First-principles data

formula & symmetry & case & experiment & method & calculated band gap [eV] \\
\hline
HfZrRuCo & F-43m & - & - & MS0 & 0.00 \\
tetragonal Pb$_2$ZrTiN$_4$ & P4mm & - & - & DFT-HSE06 & 1.12 \\
Ni$_2$Ru$_2$WNb & Imm2, No. 44 & - & - & DFT-HSE06 & 0.00 \\
orthorhombic ZrTiTa$_2$N$_4$ & Pmm2 & - & - & DFT-PBEsol & 0.00 \\
monoclinic Sc$_2$FeRu$_3$C$_2$P$_2$ & Cm & (100) biaxial strain, ε$_∥$ = +1.6%, ε$_⊥$ = 0 & - & DFT-PBEsol & 0.00 \\
cubic P & Pa$\bar{3}$ & - & P (black phosphorus): band gap = 0.3 eV (layered) & rev-vdW-DF2 & 1.13 \\
tetragonal NbSn & I4/mmm & +1.6% strain along the [001] axis, no transverse cell relaxation & - & OFR2 & 0.00 \\
SnSb2Te4 & R-3m & at 6 GPa & - & DFT-HSE06 & 0.00 \\
Fe3CoNi8 & Cmmm & +1.5% biaxial strain in the (001) plane, other dimensions held & - & mBEEF & 0.00 \\
SiS2-type BeI$_2$ & - & - & - & HSE06@PBE & 4.81 \\
AsCl3 & R-3 & at 6 GPa & - & DFT (LDA) & 3.07 \\
rhombohedral Cd$_2$Zn$_2$SSe$_3$ & R3m & - & - & optB88-vdW & 0.68 \\
monoclinic Ca$_4$MgCdP$_2$As$_2$ & Cm & biaxial ε$_∥$ = -0.5%, (001) plane & - & DFT-HSE06 & 2.03 \\
R-phase NiTi & P$\bar{3}$ & sheared by +1.12% between the [0001] and [1$\bar{1}$00] axes & unstrained NiTi (phase not stated): band gap = 0 eV (metallic, no gap) & DFT-HSE06 & 0.00 \\
triclinic C$_{14}$H$_6$Br$_2$O$_2$ & P$\bar{1}$ & at p = 4 GPa & - & r²SCAN+D3(BJ) & 1.20 \\
La2Ni4GaAl3 & P-4m2 & - & - & mBEEF & 0.00 \\
monoclinic Ag$_2$Al$_2$S$_3$Te & C2 & +1.6% strain along the [001] axis, no transverse cell relaxation & - & evGW0@r²SCAN & 2.88 \\
orthorhombic LaFeIrAsP & C222 & - & - & DFT-HSE06 & 0.00 \\
cubic Mg$_2$Ge & - & - & band gap = 0.55 eV (polycrystal, thermal gap, extrapolated to 0 K) & HSE06@PBE & 0.53 \\
cubic AuAl & P2$_1$3 & - & AuAl (phase not stated): band gap = 0 eV (metallic, no gap) & DFT-HSE06 & 0.00 \\
orthorhombic Au$_2$Al & Immm & with the lattice vectors of Cd$_2$Al & unstrained Au2Al (phase not stated): band gap = 0 eV (metallic, no gap) & DFT-HSE06 & 0.00 \\
orthorhombic VIr$_5$ & Cmmm & - & - & DFT-r2SCAN & 0.00 \\
trigonal Hf$_2$C & P$\bar{3}$m1 & with the lattice vectors of Nb$_2$C & - & DFT-r2SCAN & 0.00 \\
hexagonal PtCu$_{15}$ & P$\bar{6}$m2 & - & - & DFT-HSE06 & 0.00 \\